First-principles data

DFT-HSE06 predicts that Ni4CoMn2 (space group Imm2) has a computed band gap of 0.00 eV.